Simulation summary

According to HSE06@PBE, Hf2SnGeO8 [Cmmm] (+1% (001) biaxial strain, out-of-plane dimension fixed) has a calculated electronic band gap of 3.68 eV.
At the LDA level, Pd3Ni4 [R-3m] (without spin polarization) shows a calculated electronic band gap of 0.00 eV.
At the PBE level, Ba3VO5 [I4/mcm] shows a calculated electronic band gap of 0.00 eV.
According to GW (G₀W₀@PBE), Li2TaAsO6 [P4/m] (lattice fixed to that of Li2TaNbO6) has a calculated electronic band gap of 1.39 eV.
At the SCAN level, Sn2SSe3 [Pm] (+1.6% uniaxial strain along [001]) (remark: doubtful: the k-points may have missed a band edge, or a crossing of bands) shows a calculated electronic band gap of 0.73 eV.
At the HSE06@PBE level, Ga5AlP3As3 [Cm] ([100] axis strained uniaxially by -2%) shows a calculated electronic band gap of 1.79 eV.
At the SCAN level, RbLaAu4O8 [I-4] (biaxially strained by -3.6% in the (001) plane) shows a calculated electronic band gap of 1.86 eV.
According to GLLB-SC, Cd2HgF6 [P-3m1] (biaxially strained by -1.5% in the (0001) plane) has a calculated electronic band gap of 4.40 eV.
At the SCAN level, Al5NP4 [Imm2] shows a calculated electronic band gap of 0.92 eV.
At the HSE06 level, tetragonal PTO (+1.6% axial strain along [001] at fixed cross-section) shows a calculated electronic band gap of 3.25 eV.
At the LDA level, ScGaO3 [P6_3/mmc] (biaxially strained by -1.2% in the (11-20) plane) shows a calculated electronic band gap of 2.97 eV.
At the GW (G₀W₀@PBE) level, GaAl3As4 [Amm2] (biaxially strained by -2.4% in the (100) plane) shows a calculated electronic band gap of 1.66 eV. As measured, unstrained Ga0.25Al0.75As (alloy, F-43m) has a band gap of 2.0 eV (300 K, indirect, Schottky barrier photoresponse).
At the PBE level, CoNiCu [P3m1] (-2.4% axial strain along [11-20] at fixed cross-section) shows a calculated electronic band gap of 0.00 eV.
According to LDA, AlB3N4 [Imm2] (8 GPa) has a calculated electronic band gap of 1.42 eV.
According to HSE06, Pb3ZrTi2O9 [Pmm2] (+1% biaxial strain in the (001) plane) has a calculated electronic band gap of 3.38 eV.
According to PBEsol, Zr3HfO8 [Pmm2] (+3% axial strain along [001] at fixed cross-section) has a calculated electronic band gap of 4.17 eV.